Computed values

Ca3 O9 Si2 Sn1 in P21/c by r2SCAN meta-GGA -> mean atoms-in-molecules (AIM) charge on Ca 1.63 e, mean atoms-in-molecules (AIM) charge on Sn 2.58 e, mean atoms-in-molecules (AIM) charge on Si 3.31 e, mean atoms-in-molecules (AIM) charge on O -1.57 e
Nb6 Pt1 Ru5 in C2/m by r2SCAN meta-GGA -> mean atoms-in-molecules (AIM) charge on Nb 1.11 e, mean atoms-in-molecules (AIM) charge on Ru -1.04 e, mean atoms-in-molecules (AIM) charge on Pt -1.49 e
P1 Te3 Y4 in Cmmm by r2SCAN+rVV10 -> mean atoms-in-molecules (AIM) charge on Y 1.68 e, mean atoms-in-molecules (AIM) charge on P -2.24 e, mean atoms-in-molecules (AIM) charge on Te -1.50 e
Sc12Ni6In in Im-3 by r2SCAN meta-GGA -> mean atoms-in-molecules (AIM) charge on Sc 1.26 e, mean atoms-in-molecules (AIM) charge on Ni -1.92 e, mean atoms-in-molecules (AIM) charge on In -2.69 e